Calculations on Cu3In9Se14 (P1) (temperature: 300) with r²SCAN yield a lattice thermal conductivity κ$_{L}$ in the c direction at room temperature from the phonon BTE with the r2SCAN functional of 0.75 W/m·K. Calculations on a (0 0 1) slab of InNb$_{4}$O$_{5}$F (P4/mmm, #123) with r²SCAN yield a surface energy γ of 0.4 J/m2. Calculations on 4H-zinc sulfide with HSE06 yield a computed electronic band gap of 3.3 eV. In the lab, it shows a band gap of 3.85 eV (4H). With r²SCAN, we obtain for a (1 0 1) slab of ordered Mg$_{0.5}$Zn$_{0.5}$S (I-42d, #122) a surface energy γ of 0.8 J/m2. Calculations on InS (P-3m1) with an independent-particle absorption spectrum (r²SCAN+rVV10, shifted to HSE06's gap) yield a computed optical absorption edge minus bandgap of 0.08 eV, a birefringence at 589 nm of 0.219 and a real part of the complex refractive index at 589 nm of 2.78. Calculations on RbSnBi (P6$_{3}$mc, #186) with r²SCAN yield a modulus of rigidity (G) of 12 GPa and an E of 31 GPa. With r²SCAN+rVV10, we obtain for a (0 1 1) slab of (O$_{2}$)NbF$_{6}$ (Immm, #71) (remark: perhaps lowered by a distortion) a surface energy γ of 0.2 J/m2. With r²SCAN, we obtain for Mn5Fe4As2Se5 (C2/m) an average volume per atom of 18 A^3/atom. With r²SCAN, we obtain for BP$_{7}$O$_{10}$N$_{6}$ (P1, #1) a modulus of rigidity (G) of 59 GPa and an E of 134 GPa. Calculations on Ti$_{4}$NbC$_{3}$N$_{2}$ (C2/m, #12) with linear response in r²SCAN yield a λ of 0.53. Calculations on GaHf3Zr3TaO16 (P1) with r²SCAN yield a magnetic moment per atom of 0.0 μB/atom. With HSE06, we obtain for Y$_{2}$MgZrS$_{6}$ (P2$_{1}$/c, #14) a computed direct gap E$_{g}$^dir of 2.84 eV.